At the DFT (r2SCAN) level, ordered Sc$_{0.125}$Ga$_{0.875}$N in Cm, #8 (remark: signs depend on the cell's orientation) shows a piezoelectric charge coefficient d11 of 4.0 pC/N, a piezoelectric charge coefficient d12 of -2.0 pC/N, a piezoelectric charge coefficient d13 of -1.8 pC/N, a piezoelectric charge coefficient d15 of 0.2 pC/N, a piezoelectric charge coefficient d24 of 0.9 pC/N and a piezoelectric charge coefficient d26 of -3.3 pC/N.

At the hybrid DFT (HSE06) level, the As 3d5/2 core level of CuAu-ordered Ga2AsP in P-4m2 shows a binding energy E$_{B}$ (E$_{VBM}$ = 0) of 39.94 eV.